wurtzite GaN (P63mc), Li on Ga's site next to Mn on Ga's site, charge -2, spin 2, about Cs symmetry, nucleus: Ga with 4 N at 1.89 to 1.96 Å, 3.15 Å from the atom with the most spin, mean of 2 alike; DD-PBE0 on HSE06 geometries (remark: the isotropic part lacks core polarization); isotropic hyperfine parameter a(⁶⁹Ga): 34.5 MHz; Ga-69 dipolar hyperfine constant A_dip (A∥ = A_iso + 2A_dip): 1.79 MHz
ZB gallium(III) arsenide, Si incorporated on the As sublattice adjacent to O incorporated on the As sublattice (SiAs–OAs), charge -1, spin 1/2, about C1 symmetry, nucleus: Ga with 4 As at 2.45 to 2.46 Å, 4.05 Å from the atom with the most spin, the higher in isotropic coupling's size of 2 such; PBEsol on HSE06 geometries (remark: this charge is never the stable one; the isotropic part lacks core polarization); isotropic hyperfine parameter a(⁶⁹Ga): 139 MHz; Ga-69 dipolar hyperfine constant A_dip (A∥ = A_iso + 2A_dip): 4.84 MHz
beta-gallia (#12), Ti incorporated on the Ga sublattice (TiGa), charge 0, spin 1/2, on the Ga site with 6 O at a mean 2.00 Å, about Cs symmetry, nucleus: Ga with 4 O at 1.82 to 1.86 Å, 3.32 Å from the atom with the most spin, mean of 2 alike; PBEsol on HSE06 geometries (remark: rough, as it's sensitive to the k-mesh; the isotropic part lacks core polarization); isotropic hyperfine parameter a(⁶⁹Ga): 14.0 MHz; Ga-69 dipolar hyperfine constant A_dip (A∥ = A_iso + 2A_dip): 0.92 MHz